Compound, Space group, System, Method, Remark, Result
potassium dichloroiodate (KICl2), "C2/c, no. 15", "(0 0 1) face, 4.3 Å slab", DFT-PBEsol, -, E_vac − E_VBM 6.31 eV
Pd3AuSb8(0001) slab, "R-3, no. 148", 3.8 Å slab, DFT (LDA), -, DOS within ~0.2 eV of EF 0.413 states/eV per atom
Sr3TiO5, "I4/mcm, no. 140", "vanadium substitutional on Ti, substituted fraction x = 1/4", r2SCAN+D3(BJ), -, computed energy gap between occupied and unoccupied states 0.636 eV
ordered Ge2.5Si0.5C, "Pm, no. 6", -, DFT-PBEsol, -, ΔEf 0.51 eV atom⁻¹
ordered ZrS0.5Se1.5, "Pmn21, no. 31", "ultrathin sheet, 1-layer", mBEEF, -, computed min. direct gap 1.048 eV
GeBiTe3, P-1, "neutral F interstitial, 30-atom cell", r2SCAN+rVV10, -, DOS within ~0.4 eV of EF 0.346 states/eV per atom
YHf2Rh3, "P4/mmm, no. 123", -, vdW-DF3-opt1, -, DOS within ~0.2 eV of EF 0.798 states/eV per atom
Au3InSb2, I4/mmm, -, r2SCAN+SOC, doubtful: it includes the strain energy of another functional's geometry, ΔEf -0.09 eV atom⁻¹